Calculated properties

At the DFT-LDA level, cubic K2AgRuF6 (#225) shows a DOS within ~0.2 eV of EF of 0.759 states/eV per atom, a spin polarisation near the Fermi level of -99.95 % and a maximum atom-resolved spin moment of 0.796 Bohr magnetons.
At the r2SCAN+D3(BJ) level, trigonal TaReS2Te2 (#156) shows a DOS within ~0.2 eV of EF of 0.757 states/eV per atom.